First-principles data

With optPBE-vdW, we obtain for scandium aluminum niobium oxide (Sc2AlNbO7) [C2/m, monoclinic] (C2/m-ordered, unlike-pair fraction 100%) a heat of formation of -3.38 eV per atom.